Calculated properties

VAs₂ [No. 12] was studied in PET-OMAD-S (machine-learned potential), where its volume equals 15.6 Å³ per atom.